First-principles data

ordered GeSe0.25S0.75 in #2, Al_Ge, ordered alloy phase, 2i site with 3 S in the first coordination shell, ⟨d⟩ = 2.44 Å, atoms exchanged with pure-element reservoirs; r²SCAN+rVV10 with HSE06 band edges (remark: not checked against measurements); E_form (E_F at midgap): -0.52 eV; lowest-formation-energy charge state at midgap: 0.00 e
rhombohedral YOF in R-3m, Fe on Y's site, in the growth that favours it most, with chemical potentials relative to the elements of -2.62 eV for Fe and -8.27 eV for Y; r²SCAN with HSE06 band edges (remark: not checked against measurements); E_form (E_F at midgap): 1.12 eV
ordered Hf0.5Zr0.5O2 in #4, Pd_Hf, ordered structure, atoms exchanged with the bulk elements; rev-vdW-DF2 with HSE06 band edges (remark: not checked against measurements); E_form (E_F at midgap): 9.83 eV; lowest-formation-energy charge state at midgap: -2 e
MgZn3Se4 in P-43m, Gd on Mg's site, an ordered alloy, with the pure elements as reservoirs; r²SCAN with HSE06 band edges (remark: the guest's 4f shell is frozen; not checked against measurements); E_form (E_F at midgap): -0.78 eV; lowest-formation-energy charge state at midgap: 1 e
ordered Mg0.125Zn0.875Se in #216, O_i, ordered structure, atoms exchanged with the bulk elements; r²SCAN with HSE06 band edges (remark: a lower state may be missing; not checked against measurements); E_form (E_F at midgap): -0.22 eV; lowest-formation-energy charge state at midgap: 0.00 e
GaAlSb2 in P-4m2, Li on Ga's site, an ordered alloy, with the pure elements as reservoirs; HSE06 (remark: not checked against measurements); E_form (E_F at midgap): 0.62 eV; lowest-formation-energy charge state at midgap: -2 e; E_f(q = -1, E_F = E_VBM): 1.30 eV; E_f(q = -2, E_F = E_VBM): 1.72 eV
Zn4SeS3 in P-43m, interstitial Si, an ordered alloy, with the pure elements as reservoirs; rev-vdW-DF2 with HSE06 band edges (remark: a lower state may be missing; not checked against measurements); E_form (E_F at midgap): 3.96 eV; lowest-formation-energy charge state at midgap: 2 e
c-BN, Ca_B, μ_i = μ_i(pure element) for every species; rev-vdW-DF2 with HSE06 band edges (remark: not converged with the cell's size; not checked against measurements); E_form (E_F at midgap): 9.79 eV; lowest-formation-energy charge state at midgap: -1 e
rhombohedral Bi2Te3 in #166, Nb_Bi, μ_i = μ_i(pure element) for every species; r²SCAN+rVV10 with HSE06 band edges (remark: not checked against measurements); E_form (E_F at midgap): 0.26 eV; lowest-formation-energy charge state at midgap: 1 e
Dy2O3 in Ia-3, Zn on Dy's site, on the 8a site with 6 O neighbours at a mean 2.28 Å, with the pure elements as reservoirs; r²SCAN with HSE06 band edges (remark: a lower state may be missing; the guest's 4f shell is frozen; not checked against measurements); E_form (E_F at midgap): 6.84 eV; lowest-formation-energy charge state at midgap: -1 e
Ga3AlP4 in P-43m, Ti on Ga's site, an ordered alloy, with the pure elements as reservoirs; rev-vdW-DF2 with HSE06 band edges (remark: not checked against measurements); E_form (E_F at midgap): 0.68 eV; lowest-formation-energy charge state at midgap: 0.00 e
zinc-blende CdS in F-43m, interstitial Ar, with the pure elements as reservoirs; rev-vdW-DF2 with HSE06 band edges (remark: a lower state may be missing; not checked against measurements); E_form (E_F at midgap): 2.68 eV; lowest-formation-energy charge state at midgap: 0.00 e
BiSbTe3 in #10, Cl_i, ordered structure, atoms exchanged with the bulk elements; r²SCAN+rVV10 with HSE06 band edges (remark: an unsure finite-size correction; a lower state may be missing; not converged with the cell's size; not checked against measurements); E_form (E_F at midgap): 0.17 eV; lowest-formation-energy charge state at midgap: -1 e
rhombohedral Bi2Se3, Sb_Bi, μ_i = μ_i(pure element) for every species; r²SCAN+rVV10 with HSE06 band edges (remark: not checked against measurements); E_form (E_F at midgap): 0.41 eV; lowest-formation-energy charge state at midgap: 0.00 e
ordered In0.125Al0.875N in #8, K_i, ordered structure, atoms exchanged with the bulk elements; r²SCAN with HSE06 band edges (remark: a lower state may be missing; not checked against measurements); E_form (E_F at midgap): 7.39 eV; lowest-formation-energy charge state at midgap: 1 e
ordered In0.25Al0.75As in #215, Co_Al, ordered structure, atoms exchanged with the bulk elements; r²SCAN with HSE06 band edges (remark: not checked against measurements); E_form (E_F at midgap): 1.77 eV; lowest-formation-energy charge state at midgap: -1 e
CdTe, As_Te, μ_i = μ_i(pure element) for every species; HSE06 (remark: not checked against measurements); E_form (E_F at midgap): 1.33 eV; lowest-formation-energy charge state at midgap: -1 e; E_f(q = -1, E_F = E_VBM): 2.12 eV
ordered Mg0.5Zn0.5Se in #115, Ir_Zn, ordered structure, atoms exchanged with the bulk elements; r²SCAN+rVV10 with HSE06 band edges (remark: not checked against measurements); E_form (E_F at midgap): 3.82 eV; lowest-formation-energy charge state at midgap: 0.00 e
ordered In0.5Al0.5P in #115, Co_In, μ_i = μ_i(pure element) for every species; HSE06 (remark: a hybrid suits this metal reservoir poorly; not checked against measurements); E_form (E_F at midgap): 0.29 eV; lowest-formation-energy charge state at midgap: -1 e; E_f(q = 0, E_F = E_VBM): 1.11 eV; E_f(q = -1, E_F = E_VBM): 1.42 eV
orthorhombic Sb2Se3 in #62, H_i, μ_i = μ_i(pure element) for every species; rev-vdW-DF2 with HSE06 band edges (remark: a lower state may be missing; not checked against measurements); E_form (E_F at midgap): 0.35 eV; lowest-formation-energy charge state at midgap: 1 e
hafnon (HfSiO4), Sc_Hf, μ_i = μ_i(pure element) for every species; rev-vdW-DF2 with HSE06 band edges (remark: not checked against measurements); E_form (E_F at midgap): 0.55 eV; lowest-formation-energy charge state at midgap: -1 e
ferroelectric SrBi2Ta2O9, Hf_Sr, μ_i = μ_i(pure element) for every species; rev-vdW-DF2 with HSE06 band edges (remark: not checked against measurements); E_form (E_F at midgap): -1.53 eV; lowest-formation-energy charge state at midgap: 2 e
α-As2Te3, Cd_As, 4i site, CN = 6 (Te), d_avg = 2.87 Å, each μ equal to that of the pure element; HSE06 (remark: not checked against measurements); E_form (E_F at midgap): -0.55 eV; lowest-formation-energy charge state at midgap: -1 e; E_f(q = +1, E_F = E_VBM): -0.26 eV; E_f(q = -1, E_F = E_VBM): -0.18 eV
Si2CN4 in #41, K_i, μ_i = μ_i(pure element) for every species; rev-vdW-DF2 with HSE06 band edges (remark: a lower state may be missing; not checked against measurements); E_form (E_F at midgap): -0.93 eV; lowest-formation-energy charge state at midgap: 1 e
Al7BN8 in #8, P_N, chemically ordered alloy, host site 2a with 1 B/3 Al coordination, d_avg = 1.83 Å, Δμ = 0 relative to the pure elements; HSE06 (remark: not checked against measurements); E_form (E_F at midgap): 3.83 eV; lowest-formation-energy charge state at midgap: 0.00 e; E_f(q = +4, E_F = E_VBM): -0.90 eV; E_f(q = +2, E_F = E_VBM): 1.25 eV; E_f(q = 0, E_F = E_VBM): 3.83 eV